Calculated properties

orthorhombic antimony(III) oxyfluoride (P212121, No. 19) by DFT-PBE -> net spin moment 0.00 μB per atom
orthorhombic LaCo2Si3 (Cmcm, No. 63) by DFT (r2SCAN) -> net spin moment 0.00 μB per atom
orthorhombic Au2MnAl (Pmma, No. 51) by DFT (r2SCAN) -> net spin moment 0.00 μB per atom; vs experimental value: Au2MnAl (L21, Fm-3m): saturation moment per atom = 1.05 μB (spontaneous magnetisation at 4.2 or 5 K)
NaInTe2 (I4/mcm) by DFT (r2SCAN) -> net spin moment 0.00 μB per atom